Calculated properties

formula & symmetry & functional & bulk-to-surface increase in magnetic moment Δμ of the most strongly magnetic species [μ_B] \\
\hline
FeGa$_2$Mn & P4/mmm, #123 & the study of a magnetic slab (r2SCAN) & 0.43 \\
CoMnP & Pnma, #62 & the study of a magnetic slab (r2SCAN) & 0.35 \\